HSE06 hybrid DFT run on orthorhombic NbSr5N5 (space group Pbcm, No. 57) finished: computed band gap = 1.52 eV
DFT (PBE) run on orthorhombic MnKI3 (space group Pnma, No. 62) finished: computed band gap = 1.69 eV
HSE06 hybrid DFT run on Ag3HgVO4 (space group P1) finished: computed band gap = 2.13 eV
HSE06 hybrid DFT run on triclinic Nb3Ra2RbO10 (space group P1, No. 1) finished: computed band gap = 3.62 eV
r²SCAN+rVV10 run on monoclinic InAg2Li4 (space group P2/m, No. 10) finished: computed band gap = 0.00 eV
HSE06 hybrid DFT run on orthorhombic AuCdRbS2 (space group Pcca, No. 54) finished: computed band gap = 2.96 eV [experiment: AuCdRbS2 (orthorhombic): band gap 2.81 eV]
r²SCAN+rVV10 run on YNBr (space group C2/m) finished: computed band gap = 1.89 eV
r2SCAN meta-GGA run on antiperovskite TlSm3C (remark: 4f levels left out) finished: computed band gap = 0.00 eV
HSE06 hybrid DFT run on orthorhombic InOBr (space group Pmmn, No. 59) finished: computed band gap = 3.18 eV
GW (G₀W₀@HSE06) run on cubic PbCs2Cl6 (space group Fm-3m, No. 225) finished: computed band gap = 3.83 eV
r2SCAN meta-GGA run on orthorhombic CuNiEu2As2 (space group Imm2, No. 44) finished: computed band gap = 0.00 eV
HSE06 hybrid DFT run on tetragonal Bi2LaO4I (space group P4mm, No. 99) finished: computed band gap = 2.41 eV
HSE06 hybrid DFT run on tetragonal Ag4RbCl5 (space group I-4, No. 82) finished: computed band gap = 3.17 eV
HSE06 hybrid DFT run on M-fergusonite NbLuO4 finished: computed band gap = 5.23 eV
HSE06 hybrid DFT run on orthorhombic CuNaCsSb (space group Pbcm, No. 57) finished: computed band gap = 1.58 eV
r²SCAN+rVV10 run on monoclinic AgK2F4 finished: computed band gap = 0.63 eV